DFT results

Compound	Symmetry	Method	Lattice constant a [Å]	Lattice constant c [Å]	Density [g/cm³]	Mean distance to the nearest neighbour [Å]	expt.
Ti6AlSiC4	P-6m2	DFT-PBEsol	3.049	18.03	4.467	2.202	Ti3Si0.5Al0.5C2 (alloy, P63/mmc): density 4.35 g/cm³ (polycrystal, 298 K)